1. amorphous InGaZnO4 (cooled at 270 K/ps), Zn atom (bonded to 5 O at 1.95 to 2.13 Å), defect-free, quenched sample 6: r2SCAN with semicore states (remark: such values missed their lab check; a learned potential made the glass) ⁶⁷Zn NQCC (C_Q) 28.6 MHz